Computed values

According to DFT (r2SCAN), CaZnAsF in P4/nmm (evaluated at temperature T = 300 K) has a lattice thermal conductivity of 3.7 W/(m K), an isotopically pure lattice thermal conductivity of 3.7 W/(m K), a lattice thermal conductivity in 100 nm grains of 2.7 W/(m K), a lattice thermal diffusivity of 1.6 mm²/s, an isochoric heat capacity of 2.23 MJ/(m³ K) and a heat capacity weighted anharmonic linewidth percent of frequency of 2.4.
At the r2SCAN+U level, Sr<sub>6</sub>ScCr(BO<sub>3</sub>)<sub>6</sub> in R-3 (evaluated at temperature T = 300 K) shows a lattice thermal conductivity of 2.7 W/(m K), an isotopically pure lattice thermal conductivity of 2.7 W/(m K), a lattice thermal conductivity in 100 nm grains of 2.1 W/(m K), a lattice thermal diffusivity of 1.2 mm²/s, an isochoric heat capacity of 2.34 MJ/(m³ K) and a heat capacity weighted anharmonic linewidth percent of frequency of 2.0.